{"formula": "AlN(10-10) with all outermost Al and N atoms singly capped by F and H respectively", "case": "etch step *NH + HCl(g) → Cl (on 1 Al) + *NH-H (HCl splitting its H-Cl bond), periodic slab with a lateral area of 0.93 nm²", "xc": "r2SCAN+rVV10", "remark": "charges from the smooth valence density", "net atomic charge of the reacting Al in the TS from Bader analysis [e]": 2.45, "net atomic charge of the reacting N in the TS from Bader analysis [e]": -1.95, "net atomic charge of the reacting Cl in the TS from Bader analysis [e]": -0.67, "net atomic charge of the reacting H in the TS from Bader analysis [e]": 0.46}